Computed values

Formula & Symmetry & Functional & Calculated minimum vertical band gap [eV] \\
\hline
monoclinic ordered Cu$_{2}$Zn$_{0.5}$Cd$_{0.5}$SnS$_{4}$ & No. 5 & HSEsol & 1.282 \\